DFT results

| compound | space group | case | theory | remark | substitution energy [eV] |
|---|---|---|---|---|---|
| TiWAl6 | P4/mmm | V substituting for W, 1 in 4 | DFT-PBEsol | - | -0.66 |
| Zn6S5Se | P3m1 | point defect Cl_{S} (site 3 of 5), on 1 of 20 sublattice sites | SevenNet-0 (machine-learned potential) | - | 0.12 |
| Cd4Se3S | P-43m | In substituting for Cd, 1 in 16 | DFT-r2SCAN | doubtful | 0.82 |
| Ga2NP | P-4m2 | point defect O_{N}, on 1 of 8 sublattice sites | MACE-MPA-0 (machine-learned potential) | - | -2.65 |
| Mg3S2Te | P3m1 | point defect Sb_{Mg} (next to 1 S and 3 Te), on 1 of 12 sublattice sites | RPBE+D3 | doubtful: it includes the strain energy of another functional's geometry | 3.30 |
| InHgPt | P3m1 | point defect Si_{In} (site 3 of 3), on 1 of 12 sublattice sites | DFT-PBEsol | - | 0.17 |
| WSiC2 | R3m | point defect Al_{Si}, on 1 of 7 sublattice sites | DFT-PBEsol | - | 0.15 |
| SiC | P3m1 | B substituting for C (site 4 of 5), 1 in 20 | DFT-r2SCAN | doubtful | 2.38 |
| rhombohedral Al4C3 | R-3m | point defect P_{C} (5-fold site), on 1 of 12 sublattice sites | PET-OMat-S (machine-learned potential) | - | 1.13 |
| KRbAs2F12 | P-1 | point defect Si_{As}, on 1 of 4 sublattice sites | DFT-PBEsol | - | -2.19 |
| NiCo3Si8 | Pm-3m | point defect In_{Si}, on 1 of 16 sublattice sites | DFT-PBE | - | 1.96 |
| TaRuCoAl | P4mm | Au substituting for Ru, 1 in 8 | DFT-PBEsol | - | 1.42 |
| δ′-NbN | P6_3/mmc | point defect Cl_{N}, on 1 of 18 sublattice sites | DFT (LDA) | doubtful: it includes the strain energy of another functional's geometry | 5.93 |
| B2NAs | P-4m2 | point defect Te_{As}, on 1 of 8 sublattice sites | DFT-r2SCAN | doubtful: it includes the strain energy of another functional's geometry | 4.08 |
| PbNbS2 | P6_3/mmc | point defect Te_{S}, on 1 of 16 sublattice sites | DFT-PBE | doubtful: it includes the strain energy of another functional's geometry | 1.59 |
| SnPtS4 | P3m1 | Bi substituting for Pt, 1 in 4 | DFT-PBE | doubtful: it includes the strain energy of another functional's geometry | 1.52 |